DFT results

compound & space group & system & expt. & method & remark & result \\
\hline
Pd3AgCu2Au2 & R3m & - & - & SevenNet-0 (machine-learned potential) & without LO-TO splitting & highest zone-center phonon 161 cm-1 \\
Ge4Si7C & No. 156 & -1.5% biaxial strain parallel to (0001) & - & GFN1-xTB (tight binding) & - & calculated band gap 0.00 eV \\
InYTe2 & No. 66 & - & - & r2SCAN & - & volume 31.4 Å³/atom \\
PtCu5Co4 & P3m1 & - & - & MACE-MPA-0 (machine-learned potential) & - & formation energy 0.06 eV/atom \\
CaNi2O3 & Immm & - & - & r2SCAN & - & formation energy -1.79 eV/atom \\
3R-MoS2 & R3m & +3% shear strain between [1-100] and [0001] & - & v2-sregTM & - & calculated smallest direct gap 1.817 eV \\
NbAuGa & P-6m2 & - & - & PBEsol & - & elastic constant C33 248.3 GPa; elastic constant C44 84.72 GPa; highest zone-centre vibration of the computed cell 232.8 cm⁻¹; Poisson's ratio (Hill average) 0.321; longitudinal speed of sound in a polycrystal 4.752 km/s; transverse speed of sound in a polycrystal 2.442 km/s \\
Co4Ag3Al & No. 8 & ferromagnetic configuration & - & LDA & - & density of states within about 0.2 eV of the Fermi level 1.097 states/eV per atom; spin polarisation near the Fermi level -62.37 %; largest spin moment on one atom 1.597 μB \\
La2Sn2O7 pyrochlore & - & ε_[110] = -1.5%, uniaxial & unstrained La2Sn2O7 (pyrochlore, Fd-3m): band gap 4.5 eV & HSE06 & - & calculated smallest direct gap 4.518 eV; energy relative to the unstrained cell 2.416 meV/atom; uniaxial stress, positive in tension -3.584 GPa \\
Cu3RuF7 & No. 8 & - & - & PBEsol & without LO-TO splitting & highest zone-center phonon 508 cm-1 \\
MnZn3Te2Se2 & No. 35 & - & - & vdW-DF-cx & not the ground state & magnetic moment 0.62 μB/atom \\
Nb5B6 & No. 65 & +1% biaxial strain parallel to (001) & - & MACE-MPA-0 (machine-learned potential) & - & energy relative to the unstrained cell 4.124 meV/atom; mean in-plane stress, positive in tension 5.981 GPa \\
Li2MgZrSeS3 & No. 6 & - & - & PBEsol & - & formation energy -1.46 eV/atom \\
VCu3 & No. 59 & - & - & HSE06 & - & formation energy 0.27 eV/atom \\
TaAg6Sb & No. 123 & - & - & MACE-MPA-0 (machine-learned potential) & - & shear modulus (Hill average) 20.48 GPa; Young's modulus (Hill average) 56.74 GPa; elastic constant C11 113.0 GPa; elastic constant C12 63.32 GPa; elastic constant C13 76.52 GPa; elastic constant C33 87.02 GPa \\
MnCoPd2 & No. 12 & - & - & PET-OMat-S (machine-learned potential) & - & volume 14.1 Å³/atom \\